DFT results

When a surface O atom (bonded to Si, and to Si of the adsorbate; 0.4 Å below the adsorbate-free surface's top heavy atom) beside the adsorbed product of the step O-H* + SiMe3Cl → O-SiMe3* + HCl on SiO2 (amorphous, 4.1 surface OH per nm²) (adsorbed at a surface density of 0.69 × 10¹⁴ per cm²) is calculated with r2SCAN on r2SCAN+rVV10 geometries (remark: one small patch, and a learned potential made the glass; the surface is metastable, as it has a lower form; the product may have lower forms), the Bader charge on O in the ground state is -1.63 e and the Bader charge on O in the core-hole state, including the charge of the hole is -0.90 e.